LaNiRuSi2 in I-4m2, #119 (on the lattice of LaNiRuGe2) was studied in HSE, where its computed E_g equals 0.0 eV. Within GGA-PBEsol, HfRuTi2N2 in Pm is found to have a bulk modulus B of 223 GPa. C3BrN in P21/m, #11 was studied in PBEsol+D3 (remark: doubtful), where its harmonic mean of the directional hole effective masses equals 1.084 m_0. CsCaAs in P4/nmm, #129 was studied in GGA-PBEsol, where its atomic volume equals 36 Å^3/atom. Within r²SCAN, CrNiSe2 in P-31m, #162 (on the lattice of TiCrSe2) is found to have a magnetic moment per atom of 1.3 μB per atom. Within r²SCAN, Ta3CuZn2 in P4/mmm, #123 is found to have a lowest optical-branch frequency at the BZ center (negative for an imaginary mode) of 79.50 cm^-1. Ru2Ga3 in I4/mmm, #139 was studied in GGA-PBEsol (remark: without LO-TO splitting), where its highest optical phonon frequency at Γ equals 238 cm^-1. TaPt in P4/nmm was studied in DFT-LDA, where its bulk modulus B equals 268 GPa. Bi2SeO6 in Ccce was studied in r²SCAN, where its static ε_r equals 47. Ca4Pd4ZnHg in C2/m was studied in HSE, where its DOS near E_F (about ±0.2 eV) equals 0.333 states/eV per atom. CaIrRuSn2 in I-4m2, #119 was studied in GGA-PBEsol, where its bulk modulus B equals 102 GPa. Ga4Al3P3Sb4 in R3m, #160 was studied in DFT-LDA (remark: doubtful: it includes the strain energy of another functional's geometry), where its enthalpy of formation equals -0.2 eV atom⁻¹.